## YRhBi2 (100) [P4/nmm], 4.5 Å thick
BEEF-vdW results
remark: doubtful: it includes the strain energy of another functional's geometry
surface energy: 0.54 J/m2

## Y2HfRh2 [P4/mbm]
AM05 results
density of states within about 0.4 eV of the Fermi level: 0.792 states/eV per atom

## WRuNi2 [I-4m2], gold dopant on a ruthenium site, 1 out of 8
r²SCAN+rVV10 results
remark: doubtful: it includes the strain energy of another functional's geometry
substitution energy: 0.58 eV

## Cu4Al3 (11-20) [R3m], 6.8 Å thick
PET-OMat-S (machine-learned potential) results
surface energy: 1.22 J/m2

## TiNi2Si3 [I4/mmm], palladium dopant on a nickel site (5-fold site), 1 out of 16
r²SCAN+rVV10 results
remark: doubtful: it includes the strain energy of another functional's geometry
substitution energy: 0.98 eV

## RhCu5, film, in (010) orientation,, approx. thickness 7 Å, Ni instead of the outermost Cu
GGA-PBEsol results
density of states within about 0.2 eV of the Fermi level: 1.435 states/eV per atom
spin polarisation near the Fermi level: -59.93 %
largest spin moment on one atom: 0.722 μB

## MnFeCoPd (110) [P4mm], 7.7 Å thick
r2SCAN meta-GGA results
net magnetic moment: 2.29 μB/atom

## ordered Sc0.375In0.25Al0.375N [P3m1], neutral indium vacancy (site 2 of 2), 48-site supercell
HSE06 hybrid DFT results
calculated gap between filled and empty levels: 1.013 eV
net spin moment of the cell: 3 μB
largest spin moment on one atom: 0.639 μB